Simulation summary

Formula & Symmetry & System & Method & Remark & Result & expt. \\
\hline
Al4BaS4Se4Sr & C222 & at 4 GPa & r2SCAN & without LO-TO splitting & ω_max(Γ) 507 cm^-1 & - \\
GeScSe3 & Cmc21 & -0.5% biaxial strain in the (010) plane & rev-vdW-DF2 & - & calculated band gap 0.00 eV & - \\
Au5Nb & P2/m & - & PBEsol & - & density of electronic states g(E) within roughly 0.4 eV on either side of the Fermi level 0.781 states/eV per atom & - \\
ZrTiO4 & C2 & +3% biaxial strain in the (001) plane & r2SCAN & - & lattice parameter a 5.704 Å; b 5.718 Å; unit-cell edge length c 5.611 Å; mass density 4.226 g/cm3; mean nearest-neighbor separation 1.924 Å; minimum first-shell coordination distance d_min of O 1.850 Å & unstrained ZrTiO4 (orthorhombic, Pbcn): density 5.15 g/cm³ (theoretical density from unit cell) \\